Calculations on Cd₃N₂ in P3̄m1, No. 164 with optB88-vdW yield a mean density of states in a window of roughly ±0.2 eV centred on E_F of 0.107 states/eV per atom. With GFN1-xTB (tight binding), we obtain for B₅N₄P in I4̄m2, No. 119 a lowest zone-center optical phonon frequency (negative if imaginary) of 260.2 cm^-1. With r2SCAN+rVV10+SOC, we obtain for InSnSb in F4̄3m, No. 216 (remark: doubtful) a mean density of states in a window of roughly ±0.4 eV centred on E_F of 0.483 states/eV per atom. With r²SCAN, we obtain for InSb-I a directionally averaged lattice thermal conductivity κ_L at 300 K of 16.08 W/mK and an isotopically pure lattice thermal conductivity κ_pure at 300 K, averaged over x, y and z of 16.19 W/mK. Measurements on it find a thermal conductivity of 17 W/(m K) (zincblende, 298 K). With r²SCAN, we obtain for BaZnS2O8 in R-3 (remark: doubtful) an orientationally averaged effective hole mass (harmonic average) of 3.091 m_e. With HISS+SOC, we obtain for NaLi₂AcP₂ in P3̄m1, No. 164 a calculated energy gap of 1.7 eV. Calculations on Ni₂AgAl₃ in P4/mmm, No. 123 with HSE12 yield a calculated energy gap of 0.0 eV. With HSE06, we obtain for wurtz-stannite AgCd₂GaSe₄ a V/N of 27 Å³ per atom. Calculations on ordered Rb₂NaAs₀.₅P₀.₅ in P6̄m2, No. 187 with PBEsol+D3(BJ) (remark: doubtful: it includes the strain energy of another functional's geometry) yield an E_form of -0.4 eV/atom. Calculations on ordered Sr₀.₅Ca₀.₅BiO₃ in R3, No. 146 with HSE06 yield a calculated energy gap of 3.3 eV. With HSE06, we obtain for Ru2AlSi in Fm-3m (remark: without LO-TO splitting) a highest-frequency Γ mode without LO–TO splitting of 361 cm^-1. Calculations on Cu₃AgCl₄ in I4̄2m, No. 121 ((001) biaxial strain, ε = +1.6%) with evGW@r2SCAN yield a calculated energy gap of 2.2 eV.